Simulation summary

Crystal, Space group, Case, Functional, Remark, Result
F⁻-assisted hydrolysis of the Si–Si bond in the silicon cluster model Si(OH)3-SiH3 in aqueous solution, -, "3 added explicit waters, c(etchant) = 1 mol/L, along the associative path", ωB97M-V/C-PCM//B3LYP-D4, this method missed its lab check, "Gibbs energy of the reactant complex relative to the separated reactants (25 °C) 1.7 kJ/mol; Gibbs energy of the first transition state relative to the separated reactants (Si-O forms, 25 °C) 58.0 kJ/mol; Gibbs energy of the first intermediate relative to the separated reactants (adduct, 25 °C) 56.7 kJ/mol; Gibbs energy of the second transition state relative to the separated reactants (Si-Si breaks and H transfer, 25 °C) 60.8 kJ/mol; Gibbs energy of the second intermediate relative to the separated reactants (with the bond broken and a new group on the center, 25 °C) 30.3 kJ/mol; Gibbs energy of the third transition state relative to the separated reactants (3 H transfers, 25 °C) 37.7 kJ/mol"
monoclinic Ga2O3, -, "Ba atom occupying a Ga lattice site, 4i Wyckoff site, 4 O neighbours, mean distance 1.85 Å", HSE06, the host's gap may be too narrow; not checked against measurements, transition level above valence band (+2/-1) 1.65 eV; transition level below conduction band (+2/-1) 2.57 eV
SiC, F-43m, "under (111)[1-10] shear, all other stress components relaxed", HSE06 on r²SCAN geometries, the same calculation in r2SCAN missed its lab check, ideal shear strength (estimated at r2SCAN's peak strain) 35.0 GPa
CHCHCHCHCHCH adsorbed on Rh(111), -, -, RPBE//rev-vdW-DF2, the same calculation in rev-vdW-DF2 missed its lab check, formation energy (against CH4(g) and H2(g)) 7.24 eV
supported Co_4 cluster on bare β-phase Mo2N(001), -, "most stable structure located, not reacted with the substrate", r²SCAN+rVV10, this method missed its lab check; rests on an intact structure that is metastable against reacting with the surface; the program warned about an electronic state; the slab's magnetism may be an artefact, binding energy per atom against isolated adatoms (positive if bound) 0.29 eV; energy to detach one atom as an isolated adatom 0.47 eV; binding energy per atom against free atoms (positive if bound) 4.05 eV; energy to split into adsorbed clusters of 2 and 2 atoms 1.25 eV
N at the coincidence interface of Ir(111) with TiN(001), -, "one solute atom per 1.02 nm², matched at 16:11 surface cells, rotated by 4.3°, TiN strained by 3.6% and 0.3%", PBEsol, "the same calculation in r2SCAN missed its lab check; an idealized interface, with no sites tried inside the TiN", Rice-Wang change in the work of separation per solute atom (negative if embrittling) (solute on the TiN fracture surface) 0.19 eV
Ni(PF3)4(ads) on NiSi(111) with Ni/Si termination, -, -, rev-vdW-DF2, -, Ni-P bond length within the adsorbate 2.10 Å; F-P bond length within the adsorbate 1.58 Å
surface reaction Pt(CH3)2_ads → Pt(CH3)_ads + CH3_ads over Pt(111), -, -, rev-vdW-DF2, "this method missed its lab check; no saddle, as the path falls straight to the products", energy of the proposed path's top above the adsorbed reactant 0.41 eV
"amorphous MoO3 with an OH density of 4.1 nm⁻², as a model of native Mo oxide", -, "MoOCl4 adsorbed, supercell area of 1.46 nm²", r²SCAN+rVV10, one patch of a glass that a learned potential made, "change in the cell's dipole moment on adsorption (positive if its positive end points outward) -0.11 e Å; zero-point correction to the adsorption energy 0.02 eV; harmonic entropy of adsorption (250 °C, 1 bar) -175 J/(mol K)"
Ta-doped Σ5 (210)[001] symmetric tilt grain boundary in fcc Ir, -, "dopant on Ir site, 1.21 dopant atoms/nm²", r2SCAN, -, "shortest Ta-Ir distance 2.62 Å; Bader charge of the Ta solute 1.77 e; expansion normal to the boundary, relative to the clean one 0.02 Å"
an isolated pair of neutral Ta and Bi atoms, -, "lowest electronic state found, head-on collision, by centre-of-mass energy", scalar-relativistic ωB97M-V, not checked against measurements, distance of closest approach (at 300 eV) 1.037 Å; distance of closest approach (at 1000 eV) 0.786 Å; distance of closest approach (at 3000 eV) 0.592 Å
fluorine substituting for oxygen in amorphous indium gallium zinc oxide (In:Ga:Zn = 5:1:3), -, site average, r2SCAN, a learned potential made the glass; not checked against measurements; the sites that gave a value needn't be typical, "reaction energy of filling the O vacancy (negative if favourable) (from ½F2, charge 0 when empty and +1 when filled, Fermi level at the conduction band minimum) -5.08 eV; reaction energy of filling the O vacancy (negative if favourable) (from ½F2, charge +2 when empty and +1 when filled, Fermi level at the conduction band minimum) -4.10 eV"
the reaction Sc(C2H4)Cl2* → ScCl2* + C2H4* on Al/Sc-terminated Al3Sc(111), -, -, rev-vdW-DF2, this method missed its lab check, activation barrier from the adsorbed reactant 0.40 eV
the aqueous reaction H2O + Zn(OH)(OSn(OH)3)(H2O)2 → Sn(OH)4 + Zn(OH)2(H2O)2, -, "undissociated molecules at 1 mol/L in pure water, no explicit solvent", PBE0-D3(BJ)/SMD//B3LYP-D4, checked against only a few measurements, Gibbs energy of reaction at 25 °C 2.0 kJ/mol
GaN, P63mc, "Ga-site Cr at a c-type TSD, pure screw, b = [0001] along its own line, minimum-energy core found, single defect in a cell 10.4 Å long along the line", r2SCAN, an electronic state is unsure, "distance from Cr to its nearest atom (in the bulk, charge +1) 1.88 Å; Löwdin charge of Cr (in the bulk, charge +1) 1.35 e; Hirshfeld moment of Cr (in the bulk, charge +1) 1.85 μB"
bare amorphous InGaZnO4 substrate, -, "surface In atom (bonded to 3 O; 0.9 Å below the adsorbate-free surface's top heavy atom) beside reacted AlMe2Cl (split into CH3AlCl (on O) and CH3 (on O)), adsorbed at a surface density of 0.86 × 10¹⁴ per cm²", PBEsol ΔSCF on r²SCAN+rVV10 geometries, "its lab check passed, but had no case like this; one small patch, and a learned potential made the glass; other products may be lower", core-level In 3d5/2 binding-energy shift (relative to the substrate's own line) 0.60 eV
a free-standing (112) film of 8 cation layers cut from tetragonal (P42/nmc) ZrO2, -, "indexed on a 3.6 × 3.6 × 5.2 Å cell, with 3 HF taken up on each face per 37 Å² cell", r²SCAN+rVV10, not checked against measurements; it may have no barrier to the lower form; only metastable, "mean cation Bader charge in cation layer 1 (counted from the surface, mean of both faces) 2.74 e; mean cation Bader charge in cation layer 2 (counted from the surface, mean of both faces) 2.69 e; mean cation Bader charge in cation layer 3 (counted from the surface, mean of both faces) 2.68 e; mean cation Bader charge in cation layer 4 (counted from the surface, mean of both faces) 2.68 e"
Y2Al, Pnma, "r2SCAN-relaxed structure, b < a < c", PBEsol + Boltzmann transport with a constant mean free path, the same calculation in r2SCAN missed its lab check, ordinary weak-field Hall coefficient at 295 K (negative if electron-like) (field along a) 2.54 ×10⁻¹⁰ m³/C; ordinary weak-field Hall coefficient at 295 K (negative if electron-like) (field along b) 3.66 ×10⁻¹⁰ m³/C; ordinary weak-field Hall coefficient at 295 K (negative if electron-like) (field along c) -12.3 ×10⁻¹⁰ m³/C; ordinary weak-field Hall coefficient at 295 K (negative if electron-like) (averaged over directions) -2.04 ×10⁻¹⁰ m³/C
amorphous In-Ga-Zn oxide (In:Ga:Zn = 2:1:1), -, "O atom (bonded to 1 Ga and 3 Zn; 3.82 Å from the defect) at an O vacancy holding two H (charge +2; as one H on metal and a hydroxyl; the missing O was bonded to 1 In, 1 Ga and 1 Zn; nearest metals Ga at 1.8 Å, Zn at 2.1 Å, In at 2.1 Å, Ga at 3.0 Å and Zn at 3.6 Å)", HSE06 on r²SCAN geometries, such values missed their lab check; a learned potential made the glass; includes a lasting rearrangement of the glass, quadrupole coupling C_Q of ¹⁷O 3.55 MHz
an interstitial O2 molecule in amorphous Ga-Zn oxide (Ga:Zn = 5:1), -, "charge -2, as a peroxide ion, with O bonded to Ga at 1.95 Å, Ga at 2.21 Å, Ga at 2.23 Å, and O bonded to Zn at 1.93 Å, Zn at 2.01 Å", r2SCAN, a learned potential made the glass, "O-O bond length 1.479 Å; highest harmonic wavenumber of the defect's atoms, with the host held 898 cm-1; mean Bader charge of that O -0.72 e"
BN, P63mc, "(0001) I1 intrinsic stacking fault, with a periodicity of 48 Å", HSE06 on r²SCAN geometries, -, calculated band gap without the fault 6.521 eV
polar orthorhombic (Pca21) HfO2 with Sc on 3.12% of the cation sites and F on 1.56% of the anion sites, -, "fully relaxed, one Hf31ScO63F SQS, uniform shift-across (SA) switching path through Pbcm, O passing through the cation planes", PBEsol, not checked against measurements, "switching barrier 165.3 meV per formula unit; energy of the reversed state relative to the start, with the dopants left in place 0.0 meV per formula unit; spontaneous polarization (half the charge switched along c) 66.9 μC/cm²"
"Cu_3 on O-terminated TiN(111), O filling every site of the next N layer", -, non-reacted adsorption configuration, RPBE, the same calculation in r2SCAN+rVV10 missed its lab check; an idealized termination, energy of the heaped or upright form less the flat-lying form -0.47 eV
amorphous InGaO_x (In/Ga = 1/1), -, "O atom (bonded to 3 Ga; 3.11 Å from the defect) at an O vacancy holding two H (charge +2; as one H on metal and a hydroxyl; the missing O was bonded to 1 In and 2 Ga; nearest metals In at 2.0 Å, Ga at 2.2 Å, Ga at 2.2 Å, Ga at 3.2 Å and In at 3.3 Å)", r2SCAN, such values missed their lab check; a learned potential made the glass; the structure isn't a minimum in HSE06, quadrupole coupling C_Q of ¹⁷O 4.19 MHz; field-gradient asymmetry η 0.56
Ga–P bond cleavage in GaCl2(H2O)-PH2 (a cluster model of GaP) by H3PO4 in aqueous solution, -, "3 additional explicit waters, etchant concentration 1 mol/L, via initial coordination of the entering group to the metal", ωB97M-V/SMD//B3LYP-D4, "this method missed its lab check; the metal has fewer neighbors than in many solids, so may react far more easily than its film; the metal may hold too few waters; ωB97M-V's barriers on metals are below measured ones", "Gibbs energy barrier at 25 °C (largest rise from the reactants or any minimum reached first) 49.9 kJ/mol; log10 of the Eyring rate per bond in s⁻¹ (25 °C, 1 mol/L of etchant) 4.1"
polar o-Hf0.5Zr0.5O2 co-doped on the cation sublattice with Y (12.5%) and W (6.25%), -, "fully relaxed, one Hf13Zr13Y4W2O64 special quasirandom structure (SQS), single-domain, x_1 along the long axis and x_3 along P, with P referenced to fluorite", HSE06, not checked against measurements, elastic constant C44 83 GPa; elastic constant C55 65 GPa; elastic constant C66 104 GPa
amorphous InGaO_x (In/Ga = 2/1), -, "O atom (bonded to 4 In; 3.23 Å from the defect) at an O vacancy holding one H (charge -1; as H on metal; the missing O was bonded to 2 In and 1 Ga; nearest metals In at 1.8 Å, In at 2.2 Å, Ga at 2.9 Å, Ga at 3.2 Å and Ga at 3.2 Å)", HSE06 on r²SCAN geometries, "such values missed their lab check; a learned potential made the glass; it may ionize in a larger cell; metals trap two of the electrons, and in HSE06 such forms are almost never as stable as charge +1", quadrupole coupling C_Q of ¹⁷O 2.20 MHz
amorphous phase of In-Ga-Zn-O with 1:3:2 cation stoichiometry, -, "O atom (bonded to 1 In, 2 Ga and 1 Zn; 3.22 Å from the defect) at interstitial H (charge -1; as H on metal; nearest metals Zn at 1.9 Å, In at 1.9 Å, Ga at 2.6 Å, In at 2.8 Å and Zn at 2.8 Å)", HSE06 on r²SCAN geometries, such values missed their lab check; a learned potential made the glass; usually not the lowest form at this charge; includes a lasting rearrangement of the glass, quadrupole coupling C_Q of ¹⁷O -2.01 MHz
diamond-cubic Ge, Fd-3m, "Ta on Ge's site, charge -1, 2 unpaired electrons", PBEsol, "from a small supercell, whose images affect the defect strongly; the host's gap nearly or wholly closes in this functional; sensitive to a small gap between the defect's levels", on-site force constant of Ta (in any direction) 15.0 eV/Å²
Si dangling bond (backed by two Ge and one O) with added F near the interface of HfO2/SiO2 on Si0.75Ge0.25(001) strained to Si, -, "0.4-Å depth in Si0.75Ge0.25 relative to interface 4, where the lower (001) face of Si0.75Ge0.25 meets SiO2", r2SCAN, "one site in one model; the site was built around H, so may be tight; a lower structure may be missing; not checked against measurements", binding energy (positive if bound) relative to a free F atom (charge 0 before and after) 6.37 eV; binding energy (positive if bound) relative to a free F atom (Fermi level at the VBM of Si0.75Ge0.25) 6.37 eV; binding energy (positive if bound) relative to a free F atom (Fermi level at mid-gap of Si0.75Ge0.25) 6.37 eV; binding energy (positive if bound) relative to a free F atom (Fermi level at the CBM of Si0.75Ge0.25) 6.28 eV
reaction Co(iPr-dad)2(g) + 2 SiH4(g) → CoSi2(s) + 2 CH3CN(g) + 6 C2H2(g) + 8 H2(g) + 2 NH3(g), -, "iPr-dad: 1,4-diisopropyl-1,4-diazabutadiene", ωB97M(2) with measured sublimation enthalpies and rev-vdW-DF2's formation energy of the solid, the same calculation in ωB97M-V missed its lab check, reaction enthalpy at 298 K 13.70 eV
gaseous TaS, -, name: tantalum monosulfide, ωB97M-V//ωB97X-D3(BJ), "not checked against measurements; includes a large, rough spin-orbit shift; spin-contaminated", anion vertical detachment energy 1.29 eV